First-principles data

crystal  case  method  remark  specific resistance added to the clean boundary's [fΩ m²]  specific resistance [fΩ m²]  mean electron reflection probability [%]  Landauer conductance per area [×10¹⁵ S/m²]
Mg at the Σ5 [001] symmetric tilt grain boundary with (310) boundary plane in fcc Ir  substitutional solute on the Ir site, 4.28 atoms nm⁻²  PBEsol with spin–orbit coupling + Landauer transport  the same calculation in r2SCAN missed its lab check on pure metals' clean boundaries; the solute changed the boundary's structure; may not be converged  -0.038  0.788  60.6  0.7689
cobalt incorporated on the aluminum sublattice at the Σ5 (210) symmetric tilt grain boundary about [001] in CsCl-type NiAl  1.36 solute atoms/nm²  r2SCAN + Landauer transport  this method missed its lab check on pure metals' clean boundaries; what a magnetic solute adds depends strongly on the functional; the functionals differ on the solute's moment; may not be converged  0.071  0.889  47.5  0.5345